Simulation summary

Within transition-state theory on r2SCAN+rVV10, the reaction O-H* + MoO2Cl2 → O-MoO2Cl* + HCl at a full inhibitor layer of butylphosphonic acid (bound by BuPO3H2 + OH* → PC4H10O3* + H2O; 3.3 per nm²), less one molecule per cell, on a-HfO$_2$ with an OH site density of 6.7 sites/nm² (lateral cell area 1.19 nm², under 10 Pa of gas) (remark: not checked against measurements; one patch of a glass that a learned potential made; with estimated vibrations) is found to have a log10 of the net rate per site in s⁻¹ at 250 °C, ignoring competing reactions of 1.5, a log10 of the net rate per site in s⁻¹ at 400 °C, ignoring competing reactions of 0.9 and a log10 of the net rate per site in s⁻¹ at 550 °C, ignoring competing reactions of 0.6.

The reaction CoCp(CO)2 → Co(C5H5)(CO)* + CO* (CoCp(CO)2 = dicarbonyl(cyclopentadienyl)cobalt) at a full inhibitor layer of bis(dimethylamino)dimethylsilane (bound by SiMe2(NMe2)2 → SiC6H17N2* + ½ H2; 1.9 per nm²) on clean ruthenium (0001) surface (lateral cell area 1.57 nm², under 10 Pa of gas) was studied in transition-state theory on optB88-vdW//r2SCAN+rVV10 (remark: not checked against measurements; from a constrained structure, not a true saddle; the inhibitors move aside, over an unknown barrier; the rate leaves out the wait in a deeper state, so may be far too fast; the top may be a constrained point on the way into the layer; with estimated vibrations), where its log10 of the net rate per site in s⁻¹ at 150 °C, ignoring competing reactions equals 1.4, its log10 of the net rate per site in s⁻¹ at 250 °C, ignoring competing reactions equals 0.9 and its log10 of the net rate per site in s⁻¹ at 350 °C, ignoring competing reactions equals 0.6.